Computed values

DFT-HSE06 gives Te-site Cl (site 4 of 4) in triclinic Pb7SSe2Te4 [#1] (1/8 substitution) (remark: doubtful: it includes the strain energy of another functional's geometry) an energy of substitution of -0.30 eV.

DFT-HSE06 gives Zn-site Ga (site 2 of 2) in monoclinic Zn2SnMgO4 [#8] (1/8 substitution) (remark: doubtful: it includes the strain energy of another functional's geometry) an energy of substitution of -0.70 eV.

BEEF-vdW gives Fe-site Ta in linzhiite (FeSi2) (1/8 substitution) an energy of substitution of 2.44 eV.

r²SCAN-L predicts that In-site Cd (site 1 of 2) in tetragonal In3CuPd12 [#123] (1/6 substitution) (remark: doubtful: it includes the strain energy of another functional's geometry) has an energy of substitution of 0.74 eV.

PET-OMat-S (machine-learned potential) gives Mg-site Mn in tetragonal Al3Ag4MgCa2 [#115] (1/4 substitution) an energy of substitution of 0.94 eV.

PET-OMat-S (machine-learned potential) predicts that Ti-site Bi in rhombohedral SnB2TiO6 [#148] (1/4 substitution) (remark: doubtful: the cells may differ in a second way, such as a distortion that only some of them made, so their differences needn't come from the stated change) has an energy of substitution of 6.06 eV.

mBEEF predicts that Fe substituting for Rh in RhAs3 [Im-3] (1 in 8) (remark: doubtful: it includes the strain energy of another functional's geometry) has an energy of substitution of 1.40 eV.

DFT-PBEsol predicts that In-site Si (site 2 of 2) in rhombohedral GaIn2P3 [#146] (1/16 substitution) (remark: doubtful) has an energy of substitution of 0.65 eV.

GAM predicts that P substituting for Se in BeAg2GeSe4 [I-4] (1 in 16) (remark: doubtful: it includes the strain energy of another functional's geometry) has an energy of substitution of 1.48 eV.

DFT-r2SCAN gives Ru-site Au (14-fold site) in tetragonal Ru3Nb2Ca [#123] (1/12 substitution) an energy of substitution of 1.19 eV.

DFT-r2SCAN predicts that Cd-site Al (site 3 of 3) in triclinic CdPbS2 [#1] (1/6 substitution) (remark: doubtful: it includes the strain energy of another functional's geometry) has an energy of substitution of 0.19 eV.

DFT-r2SCAN predicts that Si-site Pb in alpha-cristobalite SiO2 [#92] (1/8 substitution) has an energy of substitution of 7.72 eV.

DFT-r2SCAN predicts that Si-site B (next to 2 Ge and 2 Si) in tetragonal SnGe3Si6 [#119] (1/30 substitution) (remark: doubtful) has an energy of substitution of 0.85 eV.

r²SCAN+SOC predicts that Ga-site Cd (site 2 of 3) in orthorhombic Ga8NiMg2 [#65] (1/24 substitution) (remark: doubtful: it includes the strain energy of another functional's geometry) has an energy of substitution of 0.13 eV.

DFT-PBEsol predicts that Cu-site Pt in cubic CuCo4Ti [#216] (1/4 substitution) has an energy of substitution of -1.02 eV.

PET-MAD-S 1.6 (machine-learned potential) gives Hf substituting for Zr in ZrCu5 [P6/mmm] (1 in 6) an energy of substitution of 0.15 eV.

OFR2 predicts that Al-site Nb in orthorhombic AlAgO2 [#33] (1/8 substitution) (remark: doubtful: it includes the strain energy of another functional's geometry) has an energy of substitution of 1.74 eV.

MACE-MPA-0+D3(BJ) (machine-learned potential) predicts that Na substituting for Ba in rhombohedral BaTiO3 [R3m] (1 in 9) has an energy of substitution of 3.81 eV.

N12 gives La-site Ca in monoclinic La2C2N4O [#15] (1/8 substitution) an energy of substitution of 3.27 eV.

DFT-HSE06 gives vanadium-site Mo in L12 Rh3V (1/8 substitution) an energy of substitution of 0.85 eV.

r²SCAN+SOC gives Ba-site La in rhombohedral CuBa [#166] (1/14 substitution) (remark: doubtful: it includes the strain energy of another functional's geometry) an energy of substitution of 0.03 eV.

SCAN+rVV10 predicts that Ge-site Si in monoclinic SnIn2GeTe4 [#10] (1/4 substitution) (remark: doubtful: it includes the strain energy of another functional's geometry) has an energy of substitution of 0.83 eV.

MACE-MPA-0 (machine-learned potential) gives Cl substituting for N in Hf3ZrCN3 [Pm-3m] (1 in 12) an energy of substitution of 4.30 eV.

DFT-r2SCAN predicts that O-site S (6-fold site) in tetragonal K3NO3 [#108] (1/12 substitution) (remark: doubtful) has an energy of substitution of 0.48 eV.

DFT-r2SCAN gives Al-site Ge (site 2 of 4) in trigonal Al4GaIn3P8 [#156] (1/12 substitution) an energy of substitution of 2.12 eV.

PET-OMAD-S+D3(BJ) (machine-learned potential) gives Ag-site Zn in orthorhombic AgAu3Cs4 [#25] (1/4 substitution) an energy of substitution of -0.26 eV.

PET-OMat-S (machine-learned potential) gives Os substituting for Ru in RuSn2 [I4/mcm] (1 in 8) an energy of substitution of 0.78 eV.

DFT-HSE06 gives Fr-site Ba in rhombohedral Cu3Na2FrP2 [#166] (1/4 substitution) (remark: doubtful: it includes the strain energy of another functional's geometry) an energy of substitution of -0.46 eV.

PET-OMAD-S (machine-learned potential) gives Ti-site Ag (next to 12 Co and 4 Ti) in monoclinic Co8NbTi3 [#8] (1/9 substitution) an energy of substitution of 1.68 eV.

DFT-PBEsol predicts that Te substituting for Zn (site 1 of 2) in Zn3V2O8 [Cmce] (1 in 6) has an energy of substitution of 4.23 eV.

SevenNet-0 (machine-learned potential) gives Au-site Ni in tetragonal AuVTi2 [#123] (1/8 substitution) an energy of substitution of 0.36 eV.

r²SCAN+SOC predicts that Ta substituting for Hf (9-fold site) in Hf3CuGa3 [C2/m] (1 in 18) (remark: doubtful: it includes the strain energy of another functional's geometry) has an energy of substitution of 0.88 eV.